First-principles data

| compound | symmetry | case | theory | remark | formation enthalpy [eV] |
|---|---|---|---|---|---|
| RuMn3S6 | R-3 | neutral H interstitial, relative to the pure elements, supercell of 30 atoms | GGA-PBEsol | not the ground state | 0.4 |
| MgCu6Al | P-6m2 | neutral Al-on-Cu antisite (site 1 of 2), relative to the pure elements, supercell of 24 atoms | r²SCAN | doubtful | 0.0 |